Calculated properties

r2SCAN+rVV10 gives Y₂SnTe (R3̄m) a resistivity times mean free path along worst axis of 65.8 ×10⁻¹⁶ Ω m².